Calculated properties

When amorphous Zn70W20In10 oxide is calculated with r2SCAN with HSE06's shift (remark: a learned potential made the glass), the n (λ = 633 nm) is 2.035.
We ran r2SCAN on amorphous As26Se41S33 (remark: a learned potential made the glass) and found that its static dielectric constant ε_0 is 9.80.